Computed values

## Co5Pd3 (space group P-6m2, #187)
MEAM (force field) results
C44: 60.21 GPa
Poisson's ratio (Hill): 0.339
longitudinal sound speed in the polycrystalline material: 5.515 km s⁻¹
transverse acoustic velocity vT in polycrystalline form: 2.720 km s⁻¹
elastic-constant Debye temperature TD: 390.7 K

## ZrTiN2 (space group P4/mmm, #123)
PET-OMat-S (machine-learned potential) results
C44: 109.5 GPa
Poisson's ratio (Hill): 0.275
longitudinal sound speed in the polycrystalline material: 8.308 km s⁻¹
transverse acoustic velocity vT in polycrystalline form: 4.626 km s⁻¹
elastic-constant Debye temperature TD: 689.1 K

## Mo (space group Im-3m, #229)
r²SCAN results
C44: 105.1 GPa
Poisson's ratio (Hill): 0.300
longitudinal sound speed in the polycrystalline material: 6.579 km s⁻¹
transverse acoustic velocity vT in polycrystalline form: 3.515 km s⁻¹
elastic-constant Debye temperature TD: 467.5 K
measured: C44 = 109.2 GPa (single crystal, 273 K), Poisson's ratio = 0.32 (bcc, 298 K), longitudinal speed of sound = 6.29 km/s (293 K), transverse speed of sound = 3350 m/s (bcc), Debye temperature = 470 K (bcc (β), calorimetric, low-temperature specific heat)

## YScGa2O6 (space group R3, #146)
MACE-MPA-0 (machine-learned potential) results
C44: 58.61 GPa
Poisson's ratio (Hill): 0.319
longitudinal sound speed in the polycrystalline material: 6.897 km s⁻¹
transverse acoustic velocity vT in polycrystalline form: 3.554 km s⁻¹
elastic-constant Debye temperature TD: 522.5 K

## Hf2Ta3NbN6 (space group P-6m2, #187)
SevenNet-l3i5 (machine-learned potential) results
C44: 132.2 GPa
Poisson's ratio (Hill): 0.296
longitudinal sound speed in the polycrystalline material: 5.989 km s⁻¹
transverse acoustic velocity vT in polycrystalline form: 3.225 km s⁻¹
elastic-constant Debye temperature TD: 480.2 K

## K2SrC2O6 (space group R-3m, #166)
MACE-MPA-0 (machine-learned potential) results
C44: 13.31 GPa
Poisson's ratio (Hill): 0.286
longitudinal sound speed in the polycrystalline material: 4.893 km s⁻¹
transverse acoustic velocity vT in polycrystalline form: 2.676 km s⁻¹
elastic-constant Debye temperature TD: 355.0 K

## Sn2Ge2SSe3 (space group R-3m)
PET-MAD-S 1.6 (machine-learned potential) results
C44: 46.53 GPa
Poisson's ratio (Hill): 0.265
longitudinal sound speed in the polycrystalline material: 4.162 km s⁻¹
transverse acoustic velocity vT in polycrystalline form: 2.355 km s⁻¹
elastic-constant Debye temperature TD: 269.7 K

## LiAg2Cl6 (space group P321, #150)
SevenNet-0 (machine-learned potential) results
C44: 4.82 GPa
Poisson's ratio (Hill): 0.408
longitudinal sound speed in the polycrystalline material: 2.794 km s⁻¹
transverse acoustic velocity vT in polycrystalline form: 1.103 km s⁻¹
elastic-constant Debye temperature TD: 128.8 K